## Gd2SbO2 (space group I4/mmm, No. 139)
DFT-r2SCAN results
mass per unit volume: 7.68 g/cm^3
ΔE vs. competing phases: -45 meV per atom
E_coh per atom: 6.15 eV/atom
density of states at the Fermi level: 0.14 per eV per atom

## Ac3Mg2Au3In (space group Amm2)
DFT-r2SCAN results
mass per unit volume: 9.65 g/cm^3
ΔE vs. competing phases: -8 meV per atom
E_coh per atom: 3.71 eV/atom
density of states at the Fermi level: 0.68 per eV per atom